Computed values

Ru2BeSi [Fm-3m, cubic] by r2SCAN → formation energy -0.56 eV per atom
NaZn2InTe4 [Pmn21, orthorhombic], wavelength: 470, thickness: 400, diameter: 20, bias: 0.8, gap: HSE06, bands: semilocal by HSE06, with r2SCAN's spin-orbit correction → computed band gap in the photodiode 1.67 eV
BaMo3N6 [P-62m] by r2SCAN → density 5.72 g/cm³, energy above competing phases 271 meV/atom, cohesive energy 5.14 eV/atom, states at Fermi level 0.70 per eV per atom
AcTa2O6 (102) surface [P4/mmm, tetragonal] by r2SCAN+rVV10 → surface energy 1.45 J/m²
GaSbSe [Pnma, orthorhombic], wavelength: 850 by HSE06 with independent particles → electronic permittivity by independent particles on HSE06's bands 10.44
Ca2LaTaO6 [P-1], (1-12) surface by r2SCAN → surface energy 1.13 J/m²
BaSr2(AsO4)2 (01-18) surface [R-3m, rhombohedral] by r2SCAN → surface energy 0.73 J/m²
MgNiO2 [I41/amd, tetragonal], temperature: 300 by Boltzmann equation in r2SCAN+U (remark: without scattering by spins) → mean lattice thermal conductivity in r2SCAN+U at 300 K 36.6 W/(m K), lattice thermal conductivity in its worst direction at 300 K by the Boltzmann equation in r2SCAN+U 34.96 W/(m K), ratio of the best direction's lattice thermal conductivity to the worst's at 300 K by the Boltzmann equation in r2SCAN+U 1.07